GGA-PBEsol run on wolframite-type scandium tantalate (P2/c), [010] axis strained uniaxially by -1% finished: εs = 24
PET-OMat-S (machine-learned potential) run on Ti4AgSiN2 (P-6m2) finished: incompressibility = 149 GPa
vdW-DF-cx run on Al3Rh5 (Cmmm) finished: V/N = 14 Å³/atom
HSE run on Nb2BiKO6 (P4mm) finished: calculated Eg = 0.0 eV
rev-vdW-DF2 run on TiTa5CN5 (P3m1) finished: mean density of states in a window of roughly ±0.4 eV centred on EF = 0.423 states/eV per atom
r²SCAN run on ZnHgCd2Te4 (P3m1), +6.75% [0001]/[11-20] shear strain finished: minimum optical phonon frequency ω_min at the Γ point (imaginary modes negative) = 18.85 1/cm
r²SCAN run on YInNa2I6 (R3), in the Na2InBiI6 lattice (remark: without LO-TO splitting) finished: highest phonon wavenumber at q = 0 (without LO–TO splitting) = 160 1/cm
GGA-PBEsol run on La2Y2PSbBi2 (P2/m), under biaxial strain of +2.4% in the (100) plane finished: mean density of states in a window of roughly ±0.2 eV centred on EF = 0.186 states/eV per atom, elastic strain energy = 9.083 meV per atom, average in-plane normal stress (+ tensile, − compressive) = 1.967 GPa
PET-OMAD-S (machine-learned potential) run on Al2CuAgTe4 (I-4) finished: V/N = 28 Å³/atom
PBEsol on HSE06 bands+SOC run on MgGeN2 (magnesium germanium nitride) (P3m1), [0001] axis strained uniaxially by -1% finished: directionally averaged electron mobility at 300 K = 619.0 cm²/(V s), electron mobility along the stress direction at 300 K = 510.9 cm²/(V s), average μe perpendicular to the stress direction at T = 300 K = 673.0 cm²/(V s)
LAK run on Ga2BP3 (I-4m2) finished: electron band mass = 0.38 m_0
r2SCAN+D3(BJ) run on Au2CaTe2 (P-3m1) finished: density = 8.186 g/cm3, mean NN distance = 2.789 Å, lattice parameter a = 4.610 Å, unit cell dimension c = 7.595 Å, mean bond length between the Ca site and its 12 nearest neighbours = 3.302 Å